| Compound | Space group | System | Theory | Calculated band gap [eV] |
|---|---|---|---|---|
| Mn₅Au | P-62m | - | PBEsol | 0.0 |
| Pb3Hg2S4Te | Imm2 | - | revPBE0 | 2.1 |
| Co₃PtAl₂ | Cm | - | r2SCAN | 0.0 |
| F (fluorine) | I4/m | under 8 GPa | HSE06+D3(BJ) | 5.7 |